Simulation summary

Within r²SCAN+D3(BJ), the Vac(Y)⁰ defect in a sheet of YInI6 (32-atom cell) is found to have a calculated largest E_g near the Fermi energy of 0.950 eV and a calculated HOMO-LUMO gap of 0.950 eV.
Within r²SCAN+SOC, the (110) surface of Ba2Ca3Ag2 in C2/m (12.6 Å film) (remark: doubtful: it includes the strain energy of another functional's geometry) is found to have a γ_surf of 0.5 J/m^2.
the Ca2CdAsBi(100) surface in Cmc2_1 (6.7 Å film) was studied in HISS+SOC, where its calculated minimum direct energy gap equals 0.399 eV.
The Vac(C)⁰ defect in a sheet of Ta2CS2 (35-atom cell, from the pure elements) was studied in DFT-PBEsol (remark: doubtful), where its defect formation enthalpy ΔH_f equals 2.1 eV.
Within DFT-HSE06, the Be(Pt) defect in L10 CoPt in P4/mmm (1 in 16) is found to have a density of states within about 0.4 eV of the Fermi energy of 0.361 states/eV per atom, a spin polarization near the Fermi level of -43.27 %, a cell spin magnetic moment of 40.31 μB and a maximum spin magnetic moment on a single atom of 2.458 μB.
The N(i)⁰ defect in Sc4ZrCu in P4/mmm (24-atom cell, from the pure elements) was studied in BLYP (remark: doubtful: it includes the strain energy of another functional's geometry), where its defect formation enthalpy ΔH_f equals -4.1 eV.
Within DFT-PBEsol, InGa4PAs4 in R3m is found to have a volume of 23 Å^3/atom.
Li2MgCoN2 in R3m was studied in r²SCAN+rVV10 (remark: not the ground state), where its calculated VBM–CBM gap equals 0.2 eV.
Within r²SCAN+SOC, the Rh5Pt2(100) surface in I4/mmm (6.7 Å film) (remark: doubtful: it includes the strain energy of another functional's geometry) is found to have a γ_surf of 2.4 J/m^2.
the LaScNiP2(10-10) surface in P6_3mc (10.4 Å film) was studied in DFT-HSE06, where its calculated VBM–CBM gap equals 0.0 eV.
Within r²SCAN+SOC, the WC-type RuB(11-20) surface (7.1 Å film) (remark: doubtful: it includes the strain energy of another functional's geometry) is found to have a γ_surf of 3.1 J/m^2.
the BaAgBiTe3(010) surface in P2_1/m (4.5 Å film) was studied in HISS, where its calculated minimum direct energy gap equals 2.202 eV.
Within MACE-MPA-0+D3(BJ) (machine-learned potential), Ag2CdGeSe2Te2 in Fmm2 is found to have a formation energy of -0.2 eV atom⁻¹.
the Zr3MoC2N2(010) surface in Cm (8.0 Å film) was studied in rev-vdW-DF2 (remark: doubtful: it includes the strain energy of another functional's geometry), where its γ_surf equals 2.9 J/m^2.
Within DFT-PBEsol, V4Cr in R-3m is found to have a bulk modulus B_0 of 212 GPa.
Re substituting for V in B2 VRu in Pm-3m (1 in 16) was studied in DFT-PBEsol, where its density of states within about 0.4 eV of the Fermi energy equals 1.291 states/eV per atom.
The Vac(Ag)⁰ defect in a sheet of AgBrCl (36-atom cell, from the pure elements) was studied in optB88-vdW (remark: doubtful: it includes the strain energy of another functional's geometry), where its defect formation enthalpy ΔH_f equals 1.8 eV.
Within DFT-r2SCAN, the TlSbTeO6(11-20) surface in P312 (7.9 Å film) is found to have a nearest-neighbor distance averaged over all atoms of 1.973 angstrom, a separation of the film's two opposite outermost atomic planes of 8.059 angstrom and a shortest interatomic distance of 1.793 angstrom.
Within DFT-PBEsol, the Nb2IrPd(110) surface in P4/mmm (6.0 Å film) is found to have a calculated VBM–CBM gap of 0.0 eV.
Within DFT (LDA), the MnFe3(100) surface in I4/mmm (3.4 Å film) is found to have a density of states within about 0.2 eV of the Fermi energy of 1.049 states/eV per atom, a spin polarization near the Fermi level of -48.63 % and a maximum spin magnetic moment on a single atom of 4.022 μB.
Within DFT-HSE06, LaLuW2O8 in C2 is found to have a calculated VBM–CBM gap of 0.9 eV.
TaCrP in P-62m was studied in rMS-RPBEl, where its formation energy equals -0.6 eV atom⁻¹.
Within DFT-PBEsol, YBiO4 in I4_1/amd is found to have a calculated VBM–CBM gap of 0.8 eV.
Within optPBE-vdW, the FeCoNi(110) surface in P4/mmm (5.2 Å film) (remark: doubtful: it includes the strain energy of another functional's geometry) is found to have a γ_surf of 2.5 J/m^2.